Calculated properties

Calculations on delta′-LiAl3 (+1.5% strain applied along the [111] axis) with DFT (r2SCAN) yield an electronic DOS in a window of about ±0.2 eV centered on the Fermi energy of 0.294 states/eV per atom, an average Fermi velocity of 12.50 10⁵ m/s, a strain energy per atom of 0.902 meV per atom and a uniaxial stress (tension positive) of 1.480 GPa.
Calculations on a two-dimensional crystal of Mo1 Nb1 Te4 with rev-vdW-DF2 yield an electronic DOS in a window of about ±0.2 eV centered on the Fermi energy of 0.427 states/eV per atom.
With optB86b-vdW, we obtain for BaHg (Pm-3m) (+2% biaxial strain in the (001) plane) an electronic DOS in a window of about ±0.2 eV centered on the Fermi energy of 0.718 states/eV per atom, an average Fermi velocity of 6.510 10⁵ m/s and a ⟨σ∥⟩ (tension positive) of 1.070 GPa.
With DFT (r2SCAN), we obtain for C3 Ti1 Zr2 (I4/mmm, #139) an electronic DOS in a window of about ±0.2 eV centered on the Fermi energy of 0.123 states/eV per atom.
With DFT (LDA), we obtain for rock-salt vanadium carbide an electronic DOS in a window of about ±0.2 eV centered on the Fermi energy of 0.530 states/eV per atom and an average Fermi velocity of 4.887 10⁵ m/s.
With rVV10, we obtain for Ba2 O6 Ru1 Ti1 (P4/mmm, #123) an electronic DOS in a window of about ±0.2 eV centered on the Fermi energy of 0.375 states/eV per atom, a near-EF spin polarization of 19.62 %, a Hill-averaged shear modulus GH of 94.86 GPa, an E_Hill of 238.2 GPa, an elastic stiffness constant C11 of 266.9 GPa and an elastic stiffness constant C12 of 112.4 GPa.
Calculations on Al1 Bi2 O6 Ti1 (R-3, #148) ((0001) biaxial strain, ε = +2.4%) with DFT-PBEsol yield an electronic DOS in a window of about ±0.2 eV centered on the Fermi energy of 0.263 states/eV per atom, a strain energy per atom of 13.66 meV per atom and a ⟨σ∥⟩ (tension positive) of 7.912 GPa.
With LAK, we obtain for Lu2 Y1 (R-3m, #166) an electronic DOS in a window of about ±0.2 eV centered on the Fermi energy of 1.508 states/eV per atom and an average Fermi velocity of 2.656 10⁵ m/s.
Calculations on Mn2 Sb2 Sc1 (P-3m1, #164) (ε_biax = +2.4% in the (0001) plane, all other strains zero) with DFT-PBEsol yield an electronic DOS in a window of about ±0.2 eV centered on the Fermi energy of 0.780 states/eV per atom, a maximum local spin moment of 3.385 μB and a ⟨σ∥⟩ (tension positive) of 3.511 GPa.
With LDA (VWN), we obtain for Ag1 Pb1 Sn1 (Fmmm, #69) an electronic DOS in a window of about ±0.2 eV centered on the Fermi energy of 0.403 states/eV per atom.
With DFT-PBEsol, we obtain for ZrMoC2 (P4/mmm) (-0.75% biaxial strain in the (001) plane) an electronic DOS in a window of about ±0.2 eV centered on the Fermi energy of 0.413 states/eV per atom, an average Fermi velocity of 6.360 10⁵ m/s and a ⟨σ∥⟩ (tension positive) of -5.528 GPa.
With DFT-PBE, we obtain for a two-dimensional crystal of Bi2 Ni1 Te4 an electronic DOS in a window of about ±0.2 eV centered on the Fermi energy of 0.702 states/eV per atom.
Calculations on Hf2 N2 Ti1 (R3m, #160) with DFT (r2SCAN) (remark: doubtful: the average over energy may be far from the value at the Fermi level itself, and can even change the other way) yield an electronic DOS in a window of about ±0.2 eV centered on the Fermi energy of 0.299 states/eV per atom.
With r2SCAN+rVV10, we obtain for B3 Ga1 N2 Sb2 (R3m, #160) an electronic DOS in a window of about ±0.2 eV centered on the Fermi energy of 0.124 states/eV per atom.
With r2SCAN+D4, we obtain for A7 antimony (ε_biax = +1% in the (0001) plane, all other strains zero) (remark: doubtful: the k-mesh, or the interpolation on it, may be too coarse) an electronic DOS in a window of about ±0.2 eV centered on the Fermi energy of 0.060 states/eV per atom.
With DFT (r2SCAN), we obtain for a two-dimensional crystal of Hf1 Sn1 Te8 Zr2 (remark: doubtful) an electronic DOS in a window of about ±0.2 eV centered on the Fermi energy of 0.237 states/eV per atom.